## Co5MoTi6(100) slab in Immm
r²SCAN results
E_surf: 2.39 J m⁻²

## MgSc2S4 in Fd-3m, (100) surface
r²SCAN results
E_surf: 0.62 J m⁻²

## CrO6ReSr(11-21) slab in P312
r²SCAN results
E_surf: 0.88 J m⁻²

## N6SmTi4(130) slab in Cmcm
r²SCAN results
E_surf: 1.29 J m⁻²

## GaPdSm(101) slab in Pnma
r²SCAN results
E_surf: 1.07 J m⁻²

## Nb2Ta3(103) slab in I4/mmm
r²SCAN results
E_surf: 2.55 J m⁻²

## Ti10O13 in C2/m, (10-1) surface
r²SCAN results
E_surf: 1.23 J m⁻²

## iron mononitride (FeN) in F-43m, (331) face
r²SCAN results
remark: may be polar
E_surf: 1.75 J m⁻²

## Fe4GaMn(11-20) slab in P3m1
r²SCAN results
E_surf: 1.93 J m⁻²

## Sc2CSb in P63/mmc, (0001) surface
r²SCAN results
E_surf: 1.55 J m⁻²

## Be2GeP4Sn(213) slab in I-4
r²SCAN results
remark: may be polar
E_surf: 1.21 J m⁻²

## CoGe4Mn(102) slab in I4/m
r²SCAN results
E_surf: 0.80 J m⁻²